First-principles data

zinc-blende Si0.5Ge0.5, Mn incorporated on the Si sublattice (MnSi), an ordered alloy, charge -2, spin 5/2, about Td symmetry, nucleus: Ge with 4 Si at 2.39 to 2.41 Å, 6.06 Å from the atom with the most spin, mean of 12 alike | DFT-HSE06 (remark: the isotropic part lacks core polarization) | ⁷³Ge principal hyperfine coupling constant of smallest magnitude: -0.81 MHz | ⁷³Ge principal hyperfine coupling constant of intermediate magnitude: -0.83 MHz | principal ⁷³Ge HFCC of greatest magnitude: -1.09 MHz